Simulation summary

| formula | case | functional | remark | surface energy per unit area [J/m^2] |
|---|---|---|---|---|
| L10 CuNi(110) surface | 13.8 Å slab | MEAM (force field) | - | 1.57 |
| antifluorite diiridium phosphide(111) surface | 12.9 Å slab | r²SCAN+rVV10 | doubtful: it includes the strain energy of another functional's geometry | 2.39 |